Computed values

Q: What does r2SCAN give for AuPd2In3 in P4/mmm, No. 123?
A: The density of states N(E) averaged over approximately EF ± 0.2 eV is 0.307 states/eV per atom, the polarization-averaged intraband plasma energy is 7.130 eV, the free-carrier plasma energy in the ab plane is 7.398 eV, the ωp ∥ c is 6.562 eV, the direction-averaged ρλ is 11.39 10⁻¹⁶ Ω m² and the (ρλ)_ab is 10.85 10⁻¹⁶ Ω m².

Task: estimate the WC result for Zr3Nb3Ir2 in R32, No. 155 (on the lattice of Ti3Nb3Ir2).
Answer: density of states N(E) averaged over approximately EF ± 0.2 eV 0.743 states/eV per atom

Task: estimate the r2SCAN result for CaMgGe3 in Pmn2_1, No. 31.
Answer: density of states N(E) averaged over approximately EF ± 0.2 eV 0.127 states/eV per atom

Q: What does r²SCAN-L give for Mg3Ca in Fm-3m, No. 225?
A: The density of states N(E) averaged over approximately EF ± 0.2 eV is 0.556 states/eV per atom and the Fermi velocity averaged over the Fermi surface is 6.287 10⁵ m/s.

Q: What does PBEsol give for NbHf2SiC4 in P3m1, No. 156?
A: The density of states N(E) averaged over approximately EF ± 0.2 eV is 0.409 states/eV per atom, the G_Hill is 56.57 GPa, the Young's modulus (Voigt–Reuss–Hill average) is 153.1 GPa, the elastic tensor component C11 is 261.8 GPa, the elastic tensor component C12 is 118.5 GPa and the elastic tensor component C13 is 125.1 GPa.

Task: estimate the vdW-DF-C09 result for CaLaPtCu in P3m1, No. 156.
Answer: density of states N(E) averaged over approximately EF ± 0.2 eV 0.631 states/eV per atom and Fermi velocity averaged over the Fermi surface 3.588 10⁵ m/s

Task: estimate the PBEsol+U result for V2Se3 in R-3c, No. 167 (remark: not the ground state; doubtful).
Answer: density of states N(E) averaged over approximately EF ± 0.2 eV 0.851 states/eV per atom

Q: What does WC give for MnP-type NiSi in Pnma, No. 62 (+2% biaxial strain in the (100) plane)?
A: The density of states N(E) averaged over approximately EF ± 0.2 eV is 0.279 states/eV per atom.